Computed values

compound & system & functional & remark & result \\
\hline
substrate-free ZrO$_{2}$ film 5 cation layers thick, cut parallel to the (111) plane of the non-polar Pbcn crystal & indexed on a 5.0 × 5.6 × 5.2 Å cell, with 1 HF taken up on each face per 48 Å² cell & r²SCAN+rVV10 & not checked against measurements; the Pbcn crystal isn't quite a minimum; it may have no barrier to the lower form; only metastable & mean cation Bader charge in cation layer 1 (counted from the surface, mean of both faces) 2.67 e; mean cation Bader charge in cation layer 2 (counted from the surface, mean of both faces) 2.69 e; mean cation Bader charge in cation layer 3 (counted from the surface, mean of both faces) 2.69 e \\
freestanding Hf$_{0.5}$Zr$_{0.5}$O$_{2}$ membrane with (100) faces and 6 cation layers, derived from the polar oIII polymorph (Pca2_1) & polar axis c, Hf and Zr in alternate planes, with 2 NH3 taken up on each face per 26 Å² cell & r²SCAN+rVV10 & not checked against measurements & mean cation Bader charge in cation layer 1 (counted from the polarization's positive face) 2.62 e; mean cation Bader charge in cation layer 2 (counted from the polarization's positive face) 2.66 e; mean cation Bader charge in cation layer 3 (counted from the polarization's positive face) 2.67 e; mean cation Bader charge in cation layer 4 (counted from the polarization's positive face) 2.67 e; mean cation Bader charge in cation layer 5 (counted from the polarization's positive face) 2.67 e; mean cation Bader charge in cation layer 6 (counted from the polarization's positive face) 2.62 e \\
a free-standing (011) film of 8 cation layers cut from polar orthorhombic (Pca21) HfO2 & polar axis c, 1×2 cell, with 3 × (OH⁻ added on the positive face and H⁺ added on the negative face) per 74 Å² cell & r²SCAN+rVV10 & not checked against measurements; it may have no barrier to the lower form; only metastable & mean cation Bader charge in cation layer 1 (counted from the polarization's positive face) 2.61 e; mean cation Bader charge in cation layer 2 (counted from the polarization's positive face) 2.64 e; mean cation Bader charge in cation layer 3 (counted from the polarization's positive face) 2.65 e; mean cation Bader charge in cation layer 4 (counted from the polarization's positive face) 2.65 e; mean cation Bader charge in cation layer 5 (counted from the polarization's positive face) 2.66 e; mean cation Bader charge in cation layer 6 (counted from the polarization's positive face) 2.65 e \\